* NiPdSe (Pnma): r2SCAN meta-GGA energy width ΔE of the hyperbolic window 0.00 eV, average interband ε₂ between 800 and 2500 nm 46
* La3Y2 (R-3m): r2SCAN meta-GGA energy width ΔE of the hyperbolic window 0.00 eV, average interband ε₂ between 800 and 2500 nm 38
* SrPd2Bi2 (C2/m): r²SCAN+rVV10 energy width ΔE of the hyperbolic window 0.00 eV, average interband ε₂ between 800 and 2500 nm 17
* BaAu4In2 (I4/mmm): r2SCAN meta-GGA energy width ΔE of the hyperbolic window 0.00 eV, average interband ε₂ between 800 and 2500 nm 51
* LaCuAu4In2 (R-3m): r2SCAN meta-GGA energy width ΔE of the hyperbolic window 0.00 eV, average interband ε₂ between 800 and 2500 nm 41
* ScPSe (P4/nmm): r2SCAN meta-GGA energy width ΔE of the hyperbolic window 0.85 eV, average interband ε₂ between 800 and 2500 nm 7.5
* La3Ga4Al7 (C2/m): r2SCAN meta-GGA energy width ΔE of the hyperbolic window 0.00 eV, average interband ε₂ between 800 and 2500 nm 58
* Ta2MnFe3 (P63/mmc): r2SCAN meta-GGA energy width ΔE of the hyperbolic window 0.00 eV, average interband ε₂ between 800 and 2500 nm 61
* LaMg2Zn (Cmcm): r2SCAN meta-GGA energy width ΔE of the hyperbolic window 0.00 eV, average interband ε₂ between 800 and 2500 nm 43
* LaRh2Zn9 (I4_1/amd): r2SCAN meta-GGA energy width ΔE of the hyperbolic window 0.00 eV, average interband ε₂ between 800 and 2500 nm 51
* Hf4PtAl (I422): r2SCAN meta-GGA energy width ΔE of the hyperbolic window 0.00 eV, average interband ε₂ between 800 and 2500 nm 57
* Y2MgN (P6_3/mmc): r2SCAN meta-GGA energy width ΔE of the hyperbolic window 0.00 eV, average interband ε₂ between 800 and 2500 nm 39